Formula & System & Method & Mean N–Si distance (defect N to 2 Si neighbours) [Å] & net spin magnetic moment [Bohr magnetons] \\
\hline
sinoite (disilicon dinitride oxide) & nitrogen-on-oxygen antisite, charge 0, Cs symmetry & r2SCAN & 1.690 & 1 \\